Crystal & Space group & Case & Method & Result \\
\hline
HgZn2CdSSe3 & Cm & +1.5% biaxial strain in the (001) plane & HSE06 & distance from zinc to the furthest atom in its first coordination sphere 2.497 Å; out-of-plane strain normal to (001) -1.629 % \\
Cd1 Mg1 S1 Se2 Zn1 & Cc, monoclinic & uniaxially strained by +1.5% along [010] & r2SCAN & distance from zinc to the furthest atom in its first coordination sphere 2.476 Å; mean lateral strain ε$_{lat}$ -0.512 % \\
ordered Sr$_{0.5}$Ca$_{0.5}$YAu$_{2}$Zn$_{2}$ & C2/m, monoclinic & -1.2% isotropic strain within the (001) plane & r2SCAN & distance from zinc to the furthest atom in its first coordination sphere 2.628 Å; out-of-plane strain normal to (001) 1.254 % \\
Al1 Cu4 Zn1 & C2/m, monoclinic & +1.5% isotropic strain within the (100) plane & PBEsol & distance from zinc to the furthest atom in its first coordination sphere 2.706 Å; out-of-plane strain normal to (100) -1.294 % \\
Hf3Rh6Zn2Ga & Immm & at 5 GPa & r2SCAN & distance from zinc to the furthest atom in its first coordination sphere 2.685 Å; volume change -2.319 % \\
Cu2ZnSnS2Te2 & Fmm2 & at 8 GPa & r2SCAN & distance from zinc to the furthest atom in its first coordination sphere 2.549 Å; volume change -9.737 % \\
Mg2ZnO3 & Immm & at 2 GPa & r2SCAN & distance from zinc to the furthest atom in its first coordination sphere 2.134 Å; volume change -1.087 % \\
MgZnO2 & Pmmn & at 4 GPa & r2SCAN & distance from zinc to the furthest atom in its first coordination sphere 2.138 Å; volume change -2.107 % \\
Y2RuNiZn & Imm2 & +2% biaxial strain in the (001) plane & r2SCAN & distance from zinc to the furthest atom in its first coordination sphere 2.648 Å; out-of-plane strain normal to (001) -1.917 % \\
Be1 Se3 Te2 Zn4 & Imm2, orthorhombic & uniaxially strained by -1.5% along [010] & r2SCAN & distance from zinc to the furthest atom in its first coordination sphere 2.603 Å; mean lateral strain ε$_{lat}$ 0.406 % \\
Cd1 Mg4 S6 Zn1 & C2/m, monoclinic & at 5 GPa & r2SCAN & distance from zinc to the furthest atom in its first coordination sphere 2.542 Å; volume change -5.273 % \\
orthorhombic ZnGeN2 & Pna21 & - & r2SCAN & distance from zinc to the furthest atom in its first coordination sphere 2.045 Å \\